Computed values

* bare Mo(110), surface Mo atom (bonded to H and 10 Mo, and to C and Al of the adsorbate; 0.1 Å above the adsorbate-free surface's top heavy atom; one of 3 alike) beside intact adsorbed AlEt3, coverage 0.89 per nm²: PBEsol ΔSCF on r²SCAN+rVV10 geometries (remark: its lab check passed, but had no case like this; at best metastable, as a reacted form is lower) EB(Mo 3d5/2) (EF = 0, calibrated to one experimental line) 227.78 eV, Mo 3d5/2 CLS relative to the substrate component -0.12 eV
* m-HfO2, defect pair of a substitutional Ti impurity at the Hf site and a H interstitial, lowest formation energy configuration for each q: HSE06 (remark: the pair may not be bound; the supercell may bias an open shell's anisotropy; not checked against measurements) lowest diagonal component of the elastic dipole tensor in its principal axes, for charge state -2 and a Fermi level at the valence band edge (positive if it swells the crystal) -5.1 eV, middle of the three eigenvalues of the elastic dipole P, charge state q = -2, Fermi level pinned at the VBM, P > 0 for expansion 0.0 eV, P1 in the -2 charge state for EF = Ev (elastic dipole principal values ordered P1 ≥ P2 ≥ P3, positive for dilatation of the crystal) 9.1 eV
* InGaZnO4 in a low-density amorphous state at 5.53 g/cm³, Zn atom (bonded to 4 O at 1.89 to 2.31 Å), quenched sample no. 4, free of defects: LAK on r²SCAN geometries (remark: such values missed their lab check; a learned potential made the glass) ⁶⁷Zn NMR quadrupolar coupling parameter C_Q 37.9 MHz
* quartz (SiO2) (P3221), defect pair of a substitutional Ga impurity at the Si site and a substitutional N impurity at the O site, charge 0, spin 1, about C1 symmetry, nucleus: O with 2 Si at 1.59 to 1.62 Å, 2.63 Å from the atom with the most spin: HSE06 ¹⁷O principal hyperfine coupling constant (smallest in magnitude) -5.08 MHz, ¹⁷O A-tensor eigenvalue of intermediate magnitude -6.07 MHz, ¹⁷O A-tensor eigenvalue of largest magnitude -13.4 MHz, core spin-polarisation contribution to A_iso(¹⁷O) 2.21 MHz